DFT results

At the DFT-r2SCAN level, a hafnium-for-zirconium substitution in ZrNbAl4 (#216) (1 in 4) shows a density of electronic states g(E) within roughly 0.4 eV on either side of the Fermi level of 0.401 states/eV per atom.